Simulation summary

Within PBEsol, cubic molybdenum manganese silicide (MoMn2Si) (No. 225) is found to have a density of states within about 0.2 eV of the Fermi level of 0.601 states/eV per atom, a mean Fermi velocity of 2.159 10⁵ m/s, a shear modulus (Hill average) of 127.5 GPa, a Young's modulus (Hill average) of 332.8 GPa, an elastic constant C11 of 453.7 GPa and an elastic constant C12 of 201.0 GPa.
ScTe (P63/mmc) (at 4.5 GPa) was studied in MS2, where its density of states within about 0.2 eV of the Fermi level equals 0.492 states/eV per atom.
tetragonal MgTiCuIn intermetallic (No. 99) was studied in vdW-DF, where its density of states within about 0.2 eV of the Fermi level equals 0.830 states/eV per atom and its mean Fermi velocity equals 2.769 10⁵ m/s.
Within BLYP, tetragonal Zr4PdAg intermetallic (No. 123) is found to have a density of states within about 0.2 eV of the Fermi level of 0.528 states/eV per atom.
Within LDA, orthorhombic Mn3Pb intermetallic (No. 63) is found to have a density of states within about 0.2 eV of the Fermi level of 1.561 states/eV per atom, a spin polarisation near the Fermi level of 60.66 % and a largest spin moment on one atom of 1.500 μB.
Within PBEsol, tetragonal MnCuZn6 intermetallic (No. 123) (biaxial ε_∥ = +2%, (001) plane) is found to have a density of states within about 0.2 eV of the Fermi level of 0.355 states/eV per atom, a largest spin moment on one atom of 2.914 μB and a mean in-plane stress, positive in tension of -0.067 GPa.
Within HISS, tetragonal zirconium nickel copper silicide (ZrNiCuSi2) (No. 119) is found to have a density of states within about 0.2 eV of the Fermi level of 0.179 states/eV per atom.
Within r2SCAN+SOC, LiCuH (P4/mmm) (on the lattice of LiPdH) is found to have a density of states within about 0.2 eV of the Fermi level of 0.229 states/eV per atom and a mean Fermi velocity of 8.700 10⁵ m/s.
Within LDA, tetragonal Mg4IrCu intermetallic (No. 97) is found to have a density of states within about 0.2 eV of the Fermi level of 0.202 states/eV per atom.
tetragonal Ru5Ni intermetallic (No. 123) was studied in r2SCAN+rVV10, where its density of states within about 0.2 eV of the Fermi level equals 1.210 states/eV per atom.
orthorhombic niobium vanadium nitride (NbVN2) (No. 44) (uniaxial strain ε = +2.4% along [001]) was studied in r2SCAN, where its density of states within about 0.2 eV of the Fermi level equals 0.116 states/eV per atom, its energy relative to the unstrained cell equals 8.804 meV/atom and its uniaxial stress, positive in tension equals 12.02 GPa.
Within r2SCAN, cubic AlPtCu4 intermetallic (No. 216) is found to have a density of states within about 0.2 eV of the Fermi level of 0.351 states/eV per atom, a Drude plasma energy (mean over directions) of 5.402 eV and a resistivity times mean free path, ρλ (mean over directions) of 11.34 10⁻¹⁶ Ω m².
tetragonal Ti5Ir intermetallic (No. 123) was studied in BEEF-vdW, where its density of states within about 0.2 eV of the Fermi level equals 1.296 states/eV per atom.
rhombohedral zirconium telluride (ZrTe2) (No. 166) (at 3 gigapascals) was studied in r2SCAN+D3(BJ)-ATM+SOC, where its density of states within about 0.2 eV of the Fermi level equals 0.263 states/eV per atom and its mean Fermi velocity equals 5.337 10⁵ m/s.
rhombohedral Hf2Mn3Ir intermetallic (No. 166) (biaxial ε_∥ = -1%, (11-20) plane) was studied in PBEsol (remark: not the ground state; doubtful), where its density of states within about 0.2 eV of the Fermi level equals 0.997 states/eV per atom, its spin polarisation near the Fermi level equals -1.63 %, its largest spin moment on one atom equals 1.511 μB, its energy relative to the unstrained cell equals -11.91 meV/atom and its mean in-plane stress, positive in tension equals -3.311 GPa.
Within MS-PBEl, trigonal In2Ga2Sb3As (No. 156) (biaxial ε_∥ = -3%, (0001) plane) is found to have a density of states within about 0.2 eV of the Fermi level of 0.082 states/eV per atom and a mean in-plane stress, positive in tension of -2.825 GPa.
Within r2SCAN-L, ScIrGa2 (Cmcm) (at 6 GPa) is found to have a density of states within about 0.2 eV of the Fermi level of 0.574 states/eV per atom.
Within HSE06, trigonal W2MoGeC4 (No. 156) is found to have a density of states within about 0.2 eV of the Fermi level of 0.341 states/eV per atom.
Within mTASK, ZrSi2-type HfGe2 (uniaxial strain ε = -1% along [001]) is found to have a density of states within about 0.2 eV of the Fermi level of 0.250 states/eV per atom.
Within r2SCAN, orthorhombic niobium tantalum silicide (NbTa3Si2) (No. 42) (in the unit cell of HfTa3Si2) is found to have a density of states within about 0.2 eV of the Fermi level of 0.537 states/eV per atom and a resistivity times mean free path, ρλ (mean over directions) of 17.82 10⁻¹⁶ Ω m².
Within optB88-vdW, B11 TiAg (uniaxial strain ε = +2.4% along [110]) is found to have a density of states within about 0.2 eV of the Fermi level of 0.479 states/eV per atom, a mean Fermi velocity of 3.715 10⁵ m/s, an energy relative to the unstrained cell of 1.966 meV/atom and a uniaxial stress, positive in tension of 1.654 GPa.
orthorhombic calcium nickel oxide (Ca3Ni2O5) (No. 71) was studied in r2SCAN, where its density of states within about 0.2 eV of the Fermi level equals 0.236 states/eV per atom and its largest spin moment on one atom equals 0.000 μB.
trigonal Pd3InCu2 intermetallic (No. 164) was studied in r2SCAN+D3(BJ), where its density of states within about 0.2 eV of the Fermi level equals 0.458 states/eV per atom.
rock-salt GaP (No. 225) was studied in HSE06, where its density of states within about 0.2 eV of the Fermi level equals 0.466 states/eV per atom and its mean Fermi velocity equals 8.663 10⁵ m/s.
cubic LiZrCu4 intermetallic (No. 216) (sheared by +3% between the [110] and [001] axes) was studied in MS-PBEl, where its density of states within about 0.2 eV of the Fermi level equals 0.566 states/eV per atom.
Within LAK, orthorhombic niobium zirconium titanium nitride (NbZr2TiN2) (No. 38) is found to have a density of states within about 0.2 eV of the Fermi level of 0.419 states/eV per atom.
Within HSE06, monoclinic In4Sn intermetallic (No. 12) (biaxial ε_∥ = +1.5%, (001) plane) is found to have a density of states within about 0.2 eV of the Fermi level of 0.421 states/eV per atom and a mean in-plane stress, positive in tension of 1.175 GPa.
Within SCAN+rVV10, cubic magnesium lutetium oxide (MgLu3O) (No. 221) (remark: doubtful) is found to have a density of states within about 0.2 eV of the Fermi level of 0.436 states/eV per atom.
Within rSCAN, SrCaF2 (R-3m) is found to have a density of states within about 0.2 eV of the Fermi level of 0.212 states/eV per atom.
C40 VSi2 (No. 180) (uniaxial strain ε = -2.4% along [11-20]) was studied in PBEsol, where its density of states within about 0.2 eV of the Fermi level equals 0.594 states/eV per atom, its energy relative to the unstrained cell equals 9.077 meV/atom and its uniaxial stress, positive in tension equals -9.855 GPa.
Within HSE06, ScAlGe (Cmcm) is found to have a density of states within about 0.2 eV of the Fermi level of 0.245 states/eV per atom.
monoclinic yttrium lutetium boride (Y3LuB4) (No. 8) (biaxial ε_∥ = +0.8%, (001) plane) was studied in LDA, where its density of states within about 0.2 eV of the Fermi level equals 0.666 states/eV per atom.